DFT results

We ran r2SCAN on r2SCAN+rVV10 geometries on the reaction B-N + CH3OH → B-OCH3 + H-N of one molecule with one B-N bond in SiBCN (amorphous, 8 at% H, model formula Si28B24N54C8H10) (one site selected for a low TS, d(B–N) = 1.46 Å, neighbors: 2 N + 1 C (attacked B), 1 B + 2 Si (leaving N), angles to the bond at N = 109°, 114°) (remark: barely checked against measurements; the glass is a bond-switching model; this glass's gap and easiest reactions may be those of defects; probably about 0.2 eV too low, to judge by coupled cluster on molecules; the attacked bond doesn't fully break) and found that its energy of the transition state with respect to the separated reactants (free molecule and glass) is 0.46 eV and its activation barrier ΔE‡ referenced to the molecule's most stable precursor state at the bond is 0.73 eV.
When a C atom (in C6H18N3Sn; bonded to 3 H and N; one of 6 alike) of the adsorbed product of the step O-H* + Sn(NMe2)4 → O-Sn(NMe2)3* + HNMe2 on hydroxylated monoclinic HfO2(-111), with 2.3 terminal OH and 2.3 bridging OH per nm² (coverage 0.76 per nm²) is calculated with HSE06 ΔSCF on r2SCAN+rVV10 geometries (remark: its lab check passed, but had no case like this; the product may have lower forms), the C 1s binding energy (referenced to the vacuum level of the adsorbate-free surface, calibrated to one measured line) is 290.43 eV.
When an O atom (bonded to 2 Ga and 1 Zn; 2.84 Å from the defect) at an O vacancy (charge 0; the missing O was bonded to 2 Ga and 1 Zn; nearest metals Ga at 1.5 Å, Ga at 1.6 Å, Zn at 2.3 Å, Zn at 3.3 Å and Ga at 3.6 Å) in amorphous Ga-Zn oxide (Ga:Zn = 1:1) is calculated with r2SCAN (remark: not checked against measurements; a learned potential made the glass; with the core hole its sign may differ), the O 1s XPS binding energy shift (initial-state approximation) referenced to the mean of all O sites in the defect-free film is -0.53 eV and the change in the atom's initial-state O 1s binding energy on introducing the defect is -0.02 eV.
We ran optB86b-vdW on r2SCAN geometries on the Zn_{i} defect in niobium [Im-3m, No. 229] (remark: not checked against measurements) and found that its solution energy of Zn relative to bulk Zn is 3.11 eV.
We ran ωB97X-D3(BJ) on the gas-phase oxidative addition WCp2 + H2S → WHCp2(SH) and found that its W Hirshfeld charge (product) is 0.25 e.
When the second activated complex formed when an aqueous NH2O⁻ ion cleaves the germanium–silicon bond of the SiGe model compound GeH(SiH3)2-SiH3 (3 further explicit waters, etchant at 1 mol/L, direct path with no adduct; at this point: Ge-O forms and H transfer) is calculated with ωB97M-V/SMD//B3LYP-D4, the IAO partial charge of the central Ge is 0.47 e, the IAO charge on the leaving Si is 0.03 e and the Wiberg index of the developing Ge···O bond is 0.20.
We ran r2SCAN on Ni3Sn4 [C2/m, No. 12] (Ni3Sn4 prototype, axes b < c < a, β = 105°, pulled along [100] with the remaining stresses relaxed to zero) and found that its ΔV/V0 at 13.1% tensile strain is 6.9 %, its ΔV/V0 at 13.8% tensile strain is 7.1 %, its ΔV/V0 at 14.1% tensile strain is 7.1 %, its ΔV/V0 at 14.4% tensile strain is 6.3 % and its ΔV/V0 at 15% tensile strain is 6.3 %.
We ran HSE06 on a regular As-As bond near the Al2O3/As-terminated In0.5Ga0.5As(001) interface (1.2 Å into the In0.5Ga0.5As from interface 2, the lower As-terminated (001) face of In0.5Ga0.5As against Al2O3, total charge 0, reaction: among the atoms of As-As + HF, a step that breaks As-H, As-As and Al-F and forms As-As, As-H, Al-O, Al-F, O-Al and Al-F) (remark: one path at one site in one model; not checked against measurements) and found that its ΔE_rxn is -0.96 eV.
We ran PBEsol on r2SCAN geometries on an extra Be atom in amorphous W36Si14N50 (relaxed from the largest voids, mean over sites) (remark: not checked against measurements; a learned potential made the glass) and found that its E_sol (ref. bulk Be) is -0.85 eV.
When the B_{i} defect in zinc blende ZnS (chemical potentials referenced to the elemental phases) is calculated with rev-vdW-DF2 with HSE06 band edges (remark: a lower state may be missing; not checked against measurements), the defect formation energy with EF halfway between the VBM and CBM is 4.04 eV and the favored charge state for the Fermi level at the gap center is 1 e.
When bare GaAs(110) following fluorine adsorption, 4.4 × 10¹⁴ cm⁻² F added (in-plane supercell area: 1.35 nm2) is calculated with r2SCAN+rVV10 (remark: a rebuilt layer, which a real surface needn't reach), the mean Bader charge on the unmodified surface, lifted Ga bonded to 3 added F is 0.68 e, the average Bader atomic charge after the modification, for lifted surface Ga bonded to 3 of the added F is 1.62 e, the d_avg of uncleaved gallium–arsenic back bonds before the surface is modified (surface Ga subsequently raised and coordinated by 3 added F) is 2.417 Å and the average length of the remaining back bonds to As on the modified surface, for lifted surface Ga binding 3 added F is 2.409 Å.
We ran ωB97M-V/C-PCM//B3LYP-D4 on Ge–Si bond cleavage in Ge(SiH3)(OH)2-SiH3 (a cluster model of SiGe) by OH⁻ in aqueous solution (cluster-continuum, 1 added explicit waters, etchant at 1 M, addition–elimination via an adduct) (remark: this method missed its lab check; with so few waters the barrier may be far off; ωB97M-V's barriers for Ge and SiGe are far above those from measured etch rates) and found that its ΔG‡(25 °C, largest rise from reactants or any earlier minimum) is 51.2 kJ/mol and its log10 of the pseudo-first-order Eyring rate constant per bond in s⁻¹ at 25 °C and 1 mol/L etchant is 3.8.
We ran r2SCAN on a Zn atom (bonded to 4 O; 3.72 Å from the defect) at an O vacancy with one H 4.0 Å away (charge -1; as H on metal; the missing O was bonded to 2 In and 1 Ga; the metals nearest to the vacant site are Zn at 1.7 Å, In at 2.0 Å, In at 2.5 Å, Zn at 3.0 Å and Ga at 3.5 Å) in a-InGaZnO4 obtained at a quenching rate of 270 K ps⁻¹ (remark: not checked against measurements; a learned potential made the glass; it may ionize in a larger cell; metals trap two of the electrons, and in HSE06 such forms are almost never as stable as charge +1; without the cell's charged background, about 0.2 eV higher per unit of positive charge; with the core hole its sign may differ) and found that its Zn 1s XPS binding energy shift (initial-state approximation) referenced to the mean of all Zn sites in the defect-free film is 0.28 eV and its change in the atom's initial-state Zn 1s binding energy on introducing the defect is -0.06 eV.
We ran r2SCAN+rVV10//rev-vdW-DF2 on the formation of ScI2* and I* from ScI3* on the Al/Sc-terminated Al3Sc(111) slab at an initial coverage of 10.3 Sc* per nm² (periodic surface cell of 1.16 square nanometres) (remark: the same calculation in rev-vdW-DF2 missed its lab check on clean surfaces' barriers; the saddle has no imaginary mode on a rigid slab; the top lies below the separated reactants or products) and found that its ETS − E(gas-phase reactant) is -4.45 eV and its ETS(covered) − ETS(clean), both relative to the gas phase is -1.49 eV.
We ran r2SCAN+rVV10 on a shorted MIM capacitor with a wurtzite Al0.67Sc0.33N(0001) dielectric and Mo(110) electrodes (8 cation planes thick, ordered alloy with zigzag chains of the rarer cation, bcc Mo strained to fit the film, single domain, with Mg in place of all the outermost cations at its top interface, at the top electrode) (remark: this method missed its lab check; an interface reacted; includes any change in the interface's bonding) and found that its n-type Schottky barrier for P away from the electrode relative to P toward it is 0.67 eV and its eff. screening length is 0.028 Å.
When a surface O atom (bonded to C and Si, and to Al of the adsorbate; 0.9 Å below the adsorbate-free surface's top heavy atom) beside reacted AlMe3 (split into C2H6Al (on O) and C2H6 (with CH3 from the slab, with no bond to the surface)) on OCH3-functionalized α-cristobalite SiO2(101) (4.9 groups/nm²) (θ = 0.61 nm⁻²) is calculated with r2SCAN ΔSCF on r2SCAN+rVV10 geometries (remark: its lab check passed, but had no case like this; other products may be lower), the O 1s binding energy (referenced to the vacuum level of the adsorbate-free surface, calibrated to one measured line) is 538.26 eV, the O 1s relative binding energy (substrate line set to zero) is 1.41 eV, the initial-state O 1s chemical shift referenced to the substrate signal is 1.43 eV and the O 1s XPS shift due to final-state effects, measured from the substrate's own peak is -0.02 eV.
When the reaction Rh(Me-amd)(CO)2* → Rh(CO)2* + Me-amd* on Rh(111) precovered with 7.6 CO per nm² (1.57 nm² cell, Me-amd: N,N'-dimethylacetamidinate) is calculated with r2SCAN+rVV10//rev-vdW-DF2 (remark: the same calculation in rev-vdW-DF2 missed its lab check on clean surfaces' barriers; any barrier to entering the layer is left out; the slab's lower magnetic state isn't used), the ETS − E(gas-phase reactant) is -2.90 eV.
We ran PBEsol on HSE06 geometries on the Na_{In} defect in zinc blende indium phosphide [F-43m, No. 216] (charge -1, spin 1/2, about C3v symmetry, nucleus: Na with 4 P at 2.66 to 2.79 Å, part of the defect, 2.79 Å from the atom with the most spin) and found that its CQ(²³Na) is 1.58 MHz and its atomic spin population (Voronoi partitioning) is 0.041 electrons.
When the Bi_{B} defect in cubic boron arsenide [F-43m, No. 216] is calculated with DD-RSH-CAM, the 0–0 transition energy for hole capture starting from charge state 0 is 1.10 eV.
We ran HSE06 on the B_{i} defect in diamond (carbon) (net spin moment: 0 μB for charge +1, 1 μB for charge 0, metastable defect configuration for charge +1) (remark: such values missed their lab check) and found that its energy released on relaxing charge state +1 from the equilibrium geometry of charge state 0 to its own is 0.18 eV, its S (q = +1, from the q = 0 geometry) is 2.2, its effective phonon energy ħΩ in charge state +1, along the +1/0 configuration coordinate is 83 meV, its energy released on relaxing charge state 0 from the equilibrium geometry of charge state +1 to its own is 0.13 eV, its S (q = 0, from the q = +1 geometry) is 1.8 and its effective phonon energy ħΩ in charge state 0, along the +1/0 configuration coordinate is 70 meV.
When a Zn atom (bonded to 4 O; to 5 O without the defect; 2.32 Å from the defect) at an O vacancy (charge 0; the missing O was bonded to 1 Ga and 3 Zn; nearest metals Zn at 1.6 Å, Ga at 1.7 Å, Zn at 2.3 Å, Zn at 2.5 Å and In at 3.2 Å) in amorphous InGaZnO_x (In/Ga/Zn molar ratio 3/2/1) is calculated with r2SCAN (remark: such values missed their lab check; a learned potential made the glass), the electric quadrupole interaction constant C_Q(⁶⁷Zn) is 32.4 MHz and the electric field gradient asymmetry parameter is 0.43.
We ran TASK on r2SCAN+rVV10 geometries on MoTe2 (2H polytype, P63/mmc) containing 5.4×10²⁰ S atoms per cm³ on 2.08% of its Te lattice sites (layered bulk crystal, periodic neutral dopants, pristine r2SCAN+rVV10 cell, no SOC) (remark: not checked against measurements) and found that its impurity scattering potential for electrons (rms matrix element times cell volume) at q = 0.59 Å⁻¹ and 0.02 eV from the conduction band edge is 9 eV Å³.
When an H atom (neighbours Zn at 1.56 Å (which has 3 O); nearest O at 2.53 and 2.81 Å) at an O vacancy holding two H (charge 0; as two H on metals; the missing O was bonded to 3 In and 1 Zn; nearest metals In at 2.0 Å, In at 2.1 Å, Zn at 2.5 Å, In at 2.6 Å and Zn at 3.2 Å) in amorphous In-Ga-Zn oxide (In:Ga:Zn = 2:1:3) is calculated with r2SCAN (remark: such values missed their lab check, which had only other elements; a learned potential made the glass), the ²H NMR quadrupolar coupling parameter C_Q is 0.068 MHz and the electric field gradient asymmetry parameter is 0.03.
We ran PBEsol on r2SCAN geometries on the Cr_{Nb} defect in diniobium nitride [P-31m, No. 162] and found that its Cr site moment, m(Cr) is 1.32 Bohr magnetons.
We ran harmonic transition-state theory on r2SCAN+rVV10//rev-vdW-DF2 on the BH3* → BH2* + H* step on ruthenium(0001) carrying 3.1 preadsorbed N,N'-dimethylacetamidinate (Me-amd) ligands per nm² (1.59 nm² cell, Me-amd: N,N'-dimethylacetamidinate) (remark: the same calculation in rev-vdW-DF2 missed its lab check on clean surfaces' barriers) and found that its log10(kf/s⁻¹) at 200 °C is 11.9, its log10(kf/s⁻¹) at 300 °C is 12.2, its log10(kf/s⁻¹) at 400 °C is 12.4 and its common logarithm of the rate constant of the back reaction in s⁻¹ per site, at 300 °C and unit coverages is 11.2.
We ran HISS on fluorine substituting for oxygen in amorphous indium zinc oxide with In:Zn = 1:1 (remark: a learned potential made the glass; not checked against measurements) and found that its standard deviation over sites of the reaction energy for filling the O vacancy from ½F2 (charge +2 when empty, +1 when filled, Fermi level at the CBM) is 0.46 eV.
We ran r2SCAN+rVV10 on rescaled rev-vdW-DF2 geometries on a layer of atomic N on the Si/Ti-terminated C54-TiSi2(131) surface (axes a < b < c, 9.5 N atoms/nm²) (remark: the same calculation in rev-vdW-DF2 missed its lab check on pure metals; the layer reconstructs the surface, and other reconstructions may be lower) and found that its integral adsorption energy per N atom relative to gaseous NH3 − 3/2 H2, negative if exothermic is -0.28 eV.
When the Ag_{Zr} defect in baddeleyite (zirconia) (net magnetization 0 μB (q = -1), 1 μB (q = -2)) is calculated with DD-r2SCAN + one-dimensional multiphonon theory with HSE06 coupling (remark: the host also self-traps holes; other routes probably dominate; such values missed their lab check badly, and real capture can be far faster), the hole trapping cross-section at 300 K, direct multiphonon mechanism, trap charge -2 before capture is 1e-17 cm².
When the reaction Al* + 3 F* + 2 CH3COOH(g) → Al vacancy + AlF(CH3COO)2(g) + 2 HF(g) at a top Al atom (originally bonded to 3 O and 3 F) on fluorinated (0001)-oriented alpha-phase Al2O3, fluorine areal density 15.3×10¹⁴ cm⁻² (in-plane supercell area: 1.37 nm2) is calculated with RPBE//r2SCAN+rVV10 (remark: r2SCAN+rVV10 missed its lab check on which materials etch), the energy of the overall reaction per atom removed is 2.36 eV.
We ran PBEsol on cobalt [P63/mmc, No. 194] (tensile loading in the [0001] direction, uniaxial stress state) and found that its strain energy at 1% tensile strain is 1.4 meV atom⁻¹, its strain energy at 2.5% tensile strain is 7.9 meV atom⁻¹, its strain energy at 5% tensile strain is 29.7 meV atom⁻¹, its strain energy at 7.5% tensile strain is 62.8 meV atom⁻¹ and its strain energy at 10% tensile strain is 104.9 meV atom⁻¹.
When interstitial Ru at the perfect 60° dislocation in silicon [Fd-3m, No. 227] (Burgers vector 1/2⟨110⟩, line along ⟨110⟩, glide plane (111), core structure: glide set, with a 5/7 ring and its core atoms paired along the line, one defect per 15.4 Å of line) is calculated with r2SCAN, the dNN(Ru), bulk, q = 0 is 2.44 Å, the Löwdin charge of Ru in the bulk, charge state 0 is 0.22 e, the m_Hirshfeld(Ru) in the bulk, q = 0 is 0.96 Bohr magnetons and the V_rel in bulk (charge state 0) is 2.2 Å^3.
When the band of the C-H stretch of CH3 bonded to N (the higher in wavenumber of 2 such; 2 modes per cell) at the reacting site before the step NMe2* → MeN=CH2* + H* (earlier: NMe2 is adsorbed alone) on bare (110)-oriented Mo (slab model with a cell area of 1.1 nm²) is calculated with r2SCAN+rVV10 (remark: not checked against measurements), the infrared band strength per cell for out-of-plane polarisation is 64 km/mol.